crystal	space group	case	method	remark	adsorption energy of S by RPBE [eV]
WNi6Al	P4/mmm	-	RPBE	-	-2.32
orthorhombic Pd$_{2}$B	Pnnm	(110) slab	RPBE	-	-0.64
UNi4Cu	F-43m	(110) surface	RPBE	-	-2.28
L10 PdZn	-	(101) slab	RPBE	-	-0.65
Zr2BeAs	P21/m	(10-1) surface, slab: large	RPBE	-	-3.74
Ba2MnO4	Pnma	(001) surface, slab: large	RPBE	relaxed again into space group P2_1/c, with a volume 10% larger than its try's	-0.62
hexagonal MgPt$_{2}$Ge	P6$_{3}$/mmc	slab: large	RPBE	−1.60 eV on another face	-1.172
orthorhombic Pt$_{3}$Ge$_{2}$	Pnma	-	RPBE	−0.13 eV on another face	-0.426